First-principles data

At the HSE06 level, the MgRuO4 (110) surface (P2/c) (4 O termination above Mg2Ru2, from the bulk band edges) shows an E_vac − E_VBM of 7.2 eV.
Measurements on PbTe (Fm-3m) find an ionisation energy of 5 eV (photoemission threshold). According to r2SCAN+rVV10, the rock salt lead(II) telluride (210) surface (Fm-3m) (half a layer of PbTe termination above PbTe, from the bulk band edges) has an E_vac − E_VBM of 4.8 eV.
According to HSE06, the (0001) surface of KGdS2 (R-3m) (ending in half a plane of K over S, from the bulk band edges) has an E_vac − E_VBM of 2.5 eV.
At the HSE06 level, the OsSbS (001) surface (P2_1/c) (Sb termination above S, from the bulk band edges) shows an E_vac − E_VBM of 5.2 eV.
According to r2SCAN, the LaAuO3 (110) surface (Pbcm) (2 O termination above La, from the bulk band edges) has an E_vac − E_VBM of 4.8 eV.
According to HSE06, the C14H26Cu2N4O10 (11-1) surface (P-1) (H (out of HO) termination above O (out of HO) and H2O, from the bulk band edges) has an E_vac − E_VBM of 6.4 eV.
At the HSE06 level, the Ag3Sn2Ge3P6 (110) surface (I-43m) (Ag2Sn2P2 termination above 2 Ag, from the bulk band edges) shows an E_vac − E_VBM of 4.8 eV.
According to HSE06, the Cu2Nb8O21 (100) surface (C2/m) (Nb termination above 2 O, from the bulk band edges) has an E_vac − E_VBM of 5.5 eV.
At the HSE06 level, the ordered MgTe0.75Se0.25 (114) surface (P-4m2) (Mg4Te3Se termination above Mg4Te3Se, from the bulk band edges) shows an E_vac − E_VBM of 6.4 eV.
At the HSE06 level, the InCr5Se8 (40-1) surface (Cm) (Se termination above Cr, Se, 2 Se, Cr and In, from the bulk band edges) shows an E_vac − E_VBM of 6.0 eV.
According to HSE06, the NaCdVO4 (100) surface (Cmcm) (O termination above NaCdVO2, from the bulk band edges) has an E_vac − E_VBM of 7.6 eV.
At the r2SCAN+rVV10 level, the AgZn2InTe4 (101) surface (I-42m) (half a layer of Ag termination above Te, from the bulk band edges) shows an E_vac − E_VBM of 5.2 eV.